{"compound": "a-InGaZnO4 at a low density of 5.24 g/cm³", "system": "Zn atom (bonded to 4 O; 2.16 Å from the defect) at an O vacancy (charge +2; the missing O was bonded to 2 In and 2 Zn; nearest metals In at 2.0 Å, Zn at 2.2 Å, Zn at 2.3 Å, Ga at 3.4 Å and Ga at 3.8 Å)", "method": "DFT-r2SCAN", "remark": "not checked against measurements; a learned potential made the glass; includes a lasting rearrangement of the glass; without the cell's charged background, about 0.2 eV higher per unit of positive charge; with the core hole its sign may differ", "ΔEB(Zn 1s, initial state) with respect to the pristine-film Zn average [eV]": 0.48, "initial-state Zn 1s core-level shift (CLS) from the same atom's binding energy in the pristine structure [eV]": 0.54}